Simulation summary

- Al6GaBN8 in P-42m, no. 111: PET-OMAD-S (machine-learned potential) lowest optical phonon at the zone centre (negative if imaginary) 188.7 cm⁻¹
- MgGeSi2N4 in I-4, no. 82: PET-MAD-S 1.6 (machine-learned potential) lowest optical phonon at the zone centre (negative if imaginary) 45.63 cm⁻¹
- GeSi7 in Pmm2: PET-OMAD-S (machine-learned potential) lowest optical phonon at the zone centre (negative if imaginary) 100.1 cm⁻¹
- ordered W0.5Mo0.5N in P3m1, no. 156, +0.75% uniaxial strain along [0001]: PBEsol lowest optical phonon at the zone centre (negative if imaginary) 93.65 cm⁻¹
- ordered AlSb0.25As0.75 in P-43m, no. 215, +0.75% biaxial strain in the (001) plane: GFN1-xTB (tight binding) lowest optical phonon at the zone centre (negative if imaginary) 13.19 cm⁻¹
- ordered Mo0.5W0.5O3 in P4/mmm, no. 123, +1.5% biaxial strain in the (001) plane, other dimensions held: PBEsol lowest optical phonon at the zone centre (negative if imaginary) -421.7 cm⁻¹
- GaAlP2 in R3m, on the lattice of GaAlAs2: PET-OMAD-S+D3(BJ) (machine-learned potential) lowest optical phonon at the zone centre (negative if imaginary) 96.41 cm⁻¹
- wurtzite InAs in P63mc, no. 186: PBEsol lowest optical phonon at the zone centre (negative if imaginary) 37.85 cm⁻¹
- GaInCu2O4 in P-3m1, no. 164: SevenNet-l3i5 (machine-learned potential) lowest optical phonon at the zone centre (negative if imaginary) 46.77 cm⁻¹
- 1T-TiTe2 in P-3m1, no. 164, +3% biaxial strain in the (0001) plane, other dimensions held: PBE+D3(BJ) lowest optical phonon at the zone centre (negative if imaginary) 98.65 cm⁻¹
- Hg6S5Se in P3m1: Stillinger-Weber (force field) lowest optical phonon at the zone centre (negative if imaginary) 25.41 cm⁻¹
- PtTe2, two-dimensional crystal, +4% biaxial strain in its plane: PET-OMAD-S (machine-learned potential) lowest optical phonon at the zone centre (negative if imaginary) 128.6 cm⁻¹